Compound	Case	Method	Result
clean Cu(111) surface	tetrakis(dimethylamido)hafnium adsorbed on a full inhibitor layer of benzenethiol (bound by PhSH → C6H5S* + ½ H2; 5.4 per nm²), less one molecule per cell,, 1.48 nm² cell	r2SCAN+rVV10	shortest distance from the molecule's N to an inhibitor's H 2.56 Å; height of the precursor's Hf above the undisturbed layer's top heavy atom 4.0 Å; net Bader charge of the adsorbed molecule 0.01 e
clean Mo(110) surface	tetrakis(dimethylamido)hafnium adsorbed on a full inhibitor layer of butanal (bound by butanal → C4H7O* + ½ H2; 5.9 per nm²), 1.54 nm² cell	r2SCAN+rVV10	shortest distance from the molecule's N to an inhibitor's H 2.63 Å; height of the precursor's Hf above the undisturbed layer's top heavy atom 3.2 Å; net Bader charge of the adsorbed molecule 0.01 e
clean W(110) surface	tris(dimethylamino)silane adsorbed on a full inhibitor layer of butanethiol (bound by BuSH → C4H9* + S* + ½ H2; 2.7 per nm²), 1.48 nm² cell	r2SCAN+rVV10	shortest distance from the molecule's N to an inhibitor's H 2.45 Å; height of the precursor's Si above the undisturbed layer's top heavy atom 0.9 Å; net Bader charge of the adsorbed molecule 0.02 e
clean Ru(0001) surface	tetrakis(dimethylamido)hafnium adsorbed on a full inhibitor layer of benzotriazole (bound by benzotriazole → C6H5N3*; 1.9 per nm²), 1.57 nm² cell	r2SCAN+rVV10	shortest distance from the molecule's N to an inhibitor's H 2.12 Å; shortest distance from the molecule's N to the surface's Ru 2.18 Å; shortest distance from the molecule's Hf to an inhibitor's N 2.31 Å; height of the precursor's Hf above the undisturbed layer's top heavy atom 0.2 Å; net Bader charge of the adsorbed molecule 0.15 e